Computed values

According to PBEsol, NiPdSi₂ (#11) has a shortest Pd nearest-neighbour distance of 2.429 Å and a d_max from Pd to its first coordination shell of 2.833 Å.